DFT results

Formula, Symmetry, Method, Density of states N(E) averaged over approximately E_F ± 0.2 eV [states/eV per atom]
Ir4Mg4AlB, C2/m, HSE, 0.272
CuAl4Si, R-3m, GGA-PBEsol, 0.307